DFT results

formula & system & functional & remark & result \\
\hline
the gas-phase ligand exchange Ru(C2H5)Cp(CO)2 + AlH3 → RuH(C2H5)(CO)2 + AlH2Cp & - & PBE0-D3(BJ)//ωB97X-D3(BJ) & not checked against measurements & relative enthalpy ΔH of the singlet TS in step 1 of 2 at 298 K (separated reactants as zero) 38.5 kJ mol⁻¹ \\
reaction Ir(CH$_{2}$CHCH$_{2}$)(CO)$_{3}$(g) + SiH$_{4}$(g) → Ir(SiH$_{3}$)(CO)$_{3}$(g) + CH$_{3}$CHCH$_{2}$(g) & - & PBE0-D3(BJ)//ωB97X-D3(BJ) & not checked against measurements; part of the path wasn't followed, so the barrier may be higher; one step's saddle wasn't found in DFT & relative enthalpy ΔH of the singlet TS in step 2 of 2 at 298 K (separated reactants as zero) 51.5 kJ mol⁻¹ \\
the gas-phase ligand exchange Ni(CH2CHCH2)Cp + AlCl3 → Ni(CH2CHCH2)Cl + AlCpCl2 & - & PBE0-D3(BJ)//ωB97X-D3(BJ) & not checked against measurements & relative enthalpy ΔH of the singlet TS in step 1 of 2 at 298 K (separated reactants as zero) -41.7 kJ mol⁻¹ \\
vapor-phase conversion of MoBr$_{4}$ into MoH$_{2}$Br$_{4}$ via H$_{2}$ oxidative addition & - & CCSD(T)//ωB97X-D3(BJ) & the same calculation in ωB97M-V missed its lab check on activation energies; part of the path wasn't followed, so the barrier may be higher; its basis overbinds saddles with such heavy atoms, so the barrier is probably too low & 298 K enthalpy of the transition structure on the singlet PES relative to infinitely separated reactants 160.0 kJ mol⁻¹ \\
gas-phase oxygen transfer CoCp(CO) + N2O → CoOCp(CO) + N2 & - & PBE0-D3(BJ)//ωB97X-D3(BJ) & the same calculation in ωB97M-V missed its lab check on activation energies; part of the path wasn't followed, so the barrier may be higher & enthalpy of the transition state at 298 K relative to the separated reactants for step 1 of 2 on the triplet pathway 90.3 kJ mol⁻¹ \\
Ni(CH2CHCH2)Cp + AlH$_{3}$ → NiHCp + AlH$_{2}$(CH$_{2}$CHCH$_{2}$) (ligand exchange, gas phase) & - & PBE0-D3(BJ)//ωB97X-D3(BJ) & not checked against measurements; part of the path wasn't followed, so the barrier may be higher & enthalpy of the transition state at 298 K relative to the separated reactants for step 1 of 2 on the triplet pathway -64.3 kJ mol⁻¹ \\
metathesis reaction GaF$_{3}$ + BH$_{3}$ → GaHF$_{2}$ + BH$_{2}$F in the gas phase & - & PW6B95-D3(BJ)//ωB97X-D3(BJ) & not checked against measurements & relative enthalpy ΔH of the singlet TS in step 2 of 2 at 298 K (separated reactants as zero) -104.3 kJ mol⁻¹ \\
the gas-phase ligand exchange Rh(CH2CHCH2)(CO)2 + SiH2Cl2 → RhCl(CO)2 + SiH2ClCH2CHCH2 & - & ωB97M-V//ωB97X-D3(BJ) & not checked against measurements & relative enthalpy ΔH of the singlet TS in step 2 of 2 at 298 K (separated reactants as zero) 92.4 kJ mol⁻¹ \\
RhCl3 + BH3 → RhHCl2 + BH2Cl (gas-phase ligand exchange) & - & r2SCAN-D4//ωB97X-D3(BJ) & not checked against measurements; a ground state's spin is unsure; part of the path wasn't followed, so the barrier may be higher & relative enthalpy ΔH of the singlet TS in step 1 of 2 at 298 K (separated reactants as zero) -151.5 kJ mol⁻¹ \\
gas-phase ligand exchange Rh(MeCp)(chd) + AlH3 → RhH(chd) + AlH2(MeCp) & chd: 1,3-cyclohexadiene & PBE0-D3(BJ)//ωB97X-D3(BJ) & not checked against measurements; one step's saddle wasn't found in DFT & relative enthalpy ΔH of the singlet TS in step 1 of 2 at 298 K (separated reactants as zero) 1.2 kJ mol⁻¹ \\
the gas-phase ligand exchange RuCp2 + AlH3 → RuHCp + AlH2Cp & - & ωB97M-V//ωB97X-D3(BJ) & not checked against measurements; one step's saddle wasn't found in DFT & relative enthalpy ΔH of the singlet TS in step 1 of 2 at 298 K (separated reactants as zero) 73.3 kJ mol⁻¹ \\
the gas-phase reaction Al(CH3CH(CH3)O)(CH3)2 + SiH(OSiH3)3 → Al(Si(OSiH3)3)(CH3)2 + CH3CH(CH3)OH & second reactant: a molecular model of a hydride; surface modeled: silica & r2SCAN-D4//ωB97X-D3(BJ) & not checked against measurements; another of the model's groups binds in the highest saddle, which may lie too low & relative enthalpy ΔH of the singlet TS in step 1 of 2 at 298 K (separated reactants as zero) 62.7 kJ mol⁻¹ \\
the gas-phase silylation IrCl3 + SiH4 → Ir(SiH3)Cl2 + HCl & - & ωB97M-V//ωB97X-D3(BJ) & not checked against measurements; strong spin-orbit coupling is left out & enthalpy of the transition state at 298 K relative to the separated reactants for step 1 of 2 on the triplet pathway -86.0 kJ mol⁻¹ \\
gas-phase addition reaction of MoOCl$_{4}$ with BCl$_{3}$ giving Mo(BCl$_{2}$O)Cl$_{5}$ & - & PW6B95-D3(BJ)//ωB97X-D3(BJ) & not checked against measurements & relative enthalpy ΔH of the singlet TS in step 2 of 2 at 298 K (separated reactants as zero) 28.6 kJ mol⁻¹ \\
the gas-phase protolysis Pt(MeCp)(CH3)3 + HCl → Pt(MeCp)(CH3)2Cl + CH4 & - & PBE0-D3(BJ)//ωB97X-D3(BJ) & the same calculation in ωB97M-V missed its lab check on activation energies & relative enthalpy ΔH of the singlet TS in step 1 of 2 at 298 K (separated reactants as zero) 95.1 kJ mol⁻¹ \\
the gas-phase ligand exchange Ir(MeCp)(chd) + Al(CH3)3 → Ir(CH3)(chd) + Al(MeCp)(CH3)2 & chd: 1,3-cyclohexadiene & ωB97M-V//ωB97X-D3(BJ) & not checked against measurements & relative enthalpy ΔH of the singlet TS in step 1 of 2 at 298 K (separated reactants as zero) 85.4 kJ mol⁻¹ \\